First-principles data

Compound, Space group, Case, Theory, Calculated width of the largest electronic gap close to EF [eV], Calculated energy separation between the highest filled and lowest empty states [eV], net magnetic moment of the simulation cell (spin only) [Bohr magnetons]
NaCsPH, #156, "Mg_{Na} center, substitution level 1/9", DD-r2SCANH, 1.013, 0.994, 1